Simulation summary

Calculations on the V_{N}× defect in Ca3N (space group P63/mcm) (24-atom cell, Ca-rich growth conditions) with DFT (LDA) (remark: doubtful: it includes the strain energy of another functional's geometry) yield a defect formation enthalpy ΔH_f of 0.17 eV.
Calculations on the Hf_{Ti}× defect in HfTi2MoN4 (space group P-3m1) (32-atom cell, chemical potentials of the pure elements) with PET-OMat-S (machine-learned potential) yield a defect formation enthalpy ΔH_f of 0.20 eV.
With TPSS, we obtain for the Pd_{Y}× defect in Y3PdAl5 (space group P31m) (27-atom cell, chemical potentials of the pure elements) (remark: doubtful: it includes the strain energy of another functional's geometry) a defect formation enthalpy ΔH_f of 1.76 eV.
With DFT-HSE06, we obtain for the V_{Y}× defect in LaYInGa (space group P4mm) (32-atom cell, chemical potentials of the pure elements) (remark: doubtful: it includes the strain energy of another functional's geometry) a defect formation enthalpy ΔH_f of 1.53 eV.
Calculations on the V_{W}× defect (site 1 of 3) in TaW5Mo2 (space group Pbam) (32-atom cell, chemical potentials of the pure elements) with DFT-PBEsol (remark: doubtful) yield a defect formation enthalpy ΔH_f of 4.07 eV.
Calculations on the V_{Ga}× defect (14-fold site) in YGa3Al2 (space group P-3m1) (36-atom cell, chemical potentials of the pure elements) with DFT-r2SCAN (remark: doubtful) yield a defect formation enthalpy ΔH_f of 0.76 eV.
With DFT-r2SCAN, we obtain for a neutral Ba-on-In antisite (site 1 of 3) in BaAg6In6 (space group C2/m) (26-atom cell, from the pure elements) a defect formation enthalpy ΔH_f of 0.66 eV.
With DFT-r2SCAN, we obtain for the V_{Ag}× defect (14-fold site) in Mg4Ag3Ge (space group R-3m) (32-atom cell, chemical potentials of the pure elements) a defect formation enthalpy ΔH_f of 0.34 eV.
Calculations on a neutral Li vacancy in Li2MnI5 (space group Cm) (32-atom cell, from the pure elements) with DFT-r2SCAN yield a defect formation enthalpy ΔH_f of 3.36 eV.
With r2SCAN+SOC, we obtain for a neutral H interstitial in SnSiGe2 (space group Amm2) (32-atom cell, from the pure elements) (remark: doubtful: it includes the strain energy of another functional's geometry) a defect formation enthalpy ΔH_f of 1.37 eV.
Calculations on the S_{Sn}× defect (next to 3 S and 3 Se) in ordered Sn0.5Ge0.5S0.5Se1.5 (space group P3m1) (36-atom cell, chemical potentials of the pure elements) with rVV10 (remark: doubtful: it relaxed to a cell whose proportions differ from the given one's by over 8%) yield a defect formation enthalpy ΔH_f of 2.01 eV.
Calculations on the V_{Na}× defect in ordered K1.5Na0.5ZnSn (space group Pm) (32-atom cell, chemical potentials of the pure elements) with DFT-HSE06 (remark: doubtful: it includes the strain energy of another functional's geometry) yield a defect formation enthalpy ΔH_f of 1.09 eV.
Calculations on a neutral Cu vacancy in CuInHf2O6 (space group R3) (70-atom cell, from the pure elements) with PET-OMat-S+D3(BJ) (machine-learned potential) yield a defect formation enthalpy ΔH_f of -0.65 eV.
Calculations on the V_{Ge}× defect in Ti3Pt3GeSi2 (space group Imm2) (36-atom cell, chemical potentials of the pure elements) with DFT-PBEsol yield a defect formation enthalpy ΔH_f of 4.22 eV.
With DFT (LDA), we obtain for a neutral Mo-on-Te antisite (site 4 of 7) in TiMo3STe7 (space group Pm) (24-atom cell, from the pure elements) (remark: doubtful: it includes the strain energy of another functional's geometry) a defect formation enthalpy ΔH_f of 4.18 eV.
With DFT (LDA), we obtain for the Sc_{i}× defect in ScTi2Al4 (space group I4/mmm) (28-atom cell, chemical potentials of the pure elements) (remark: doubtful: it includes the strain energy of another functional's geometry) a defect formation enthalpy ΔH_f of 1.35 eV.
Calculations on the V_{As}× defect (site 4 of 8) in ordered In0.375Ga0.375Al0.25As (space group R3m) (64-atom cell, chemical potentials of the pure elements) with DFT-PBEsol (remark: doubtful) yield a defect formation enthalpy ΔH_f of 2.03 eV.
With DFT-HSE06, we obtain for the V_{Au}× defect in Ca3Mg2Au3 (space group P63/mcm) (32-atom cell, chemical potentials of the pure elements) (remark: doubtful: it includes the strain energy of another functional's geometry) a defect formation enthalpy ΔH_f of 1.55 eV.
Calculations on the v_{V}× defect in V2Al3 (space group C2/m) (30-atom cell, V-rich growth conditions) with DFT (LDA) (remark: doubtful: it includes the strain energy of another functional's geometry) yield a defect formation enthalpy ΔH_f of 2.10 eV.
With DFT (LDA), we obtain for the Ag_{Ni}× defect in Mg2NiAg (space group P4/mmm) (32-atom cell, chemical potentials of the pure elements) (remark: doubtful: it includes the strain energy of another functional's geometry) a defect formation enthalpy ΔH_f of -0.27 eV.
With PET-OMat-S (machine-learned potential), we obtain for a neutral S vacancy (site 1 of 2) in Ge8S3Se5 (space group P1) (32-atom cell, from the pure elements) (remark: doubtful: it includes the strain energy of another functional's geometry) a defect formation enthalpy ΔH_f of 2.05 eV.
Calculations on the V_{O}× defect (4-fold site) in Ca2IrO4 (space group Cmmm) (28-atom cell, chemical potentials of the pure elements) with vdW-DF2 (remark: doubtful: it includes the strain energy of another functional's geometry) yield a defect formation enthalpy ΔH_f of 3.32 eV.
With DFT-r2SCAN, we obtain for the V_{Cs}× defect in Cs2NbBr2I4 (space group I4/mmm) (36-atom cell, chemical potentials of the pure elements) a defect formation enthalpy ΔH_f of 3.18 eV.
Calculations on the V_{Sb}× defect (site 1 of 2) in ordered InP0.5Sb0.5 (space group P1) (36-atom cell, chemical potentials of the pure elements) with DFT-HSE06 (remark: doubtful: it includes the strain energy of another functional's geometry) yield a defect formation enthalpy ΔH_f of 2.90 eV.
With DFT-r2SCAN, we obtain for a neutral In vacancy in ScInGaN3 (space group Cc) (36-atom cell, from the pure elements) a defect formation enthalpy ΔH_f of 6.25 eV.
With PET-OMAD-S (machine-learned potential), we obtain for the V_{Al}× defect in AlSnS2 (space group R-3m) (28-atom cell, chemical potentials of the pure elements) a defect formation enthalpy ΔH_f of 3.28 eV.
Calculations on the S_{Te}× defect in ordered ScTe0.5S0.5 (space group R3m) (28-atom cell, chemical potentials of the pure elements) with mBEEF (remark: doubtful: it includes the strain energy of another functional's geometry) yield a defect formation enthalpy ΔH_f of -0.99 eV.
Calculations on the V_{O}× defect (next to 1 Mn and 1 W) in Ba3Mn2WO9 (space group P-3m1) (30-atom cell, chemical potentials of the pure elements) with DFT-HSE06 (remark: doubtful: it includes the strain energy of another functional's geometry) yield a defect formation enthalpy ΔH_f of 4.25 eV.
Calculations on the S_{Sn}× defect (site 1 of 4) in ordered SnS0.75Se0.5Te0.75 (space group P3m1) (36-atom cell, chemical potentials of the pure elements) with MACE-MPA-0 (machine-learned potential) (remark: doubtful: it includes the strain energy of another functional's geometry) yield a defect formation enthalpy ΔH_f of 1.78 eV.
With DFT-HSE06, we obtain for the V_{O}× defect (3-fold site) in CdSnWO6 (space group P42nm) (36-atom cell, chemical potentials of the pure elements) (remark: doubtful: it includes the strain energy of another functional's geometry) a defect formation enthalpy ΔH_f of 3.35 eV.
With DFT-HSE06, we obtain for the N_{As}× defect (site 2 of 2) in GaAl2N2As (space group P3m1) (48-atom cell, chemical potentials of the pure elements) (remark: doubtful: it includes the strain energy of another functional's geometry) a defect formation enthalpy ΔH_f of -1.67 eV.
Calculations on the V_{Mn}× defect in Mn3Sn2S2 (space group R-3m) (28-atom cell, chemical potentials of the pure elements) with DFT-PBEsol yield a defect formation enthalpy ΔH_f of 1.33 eV.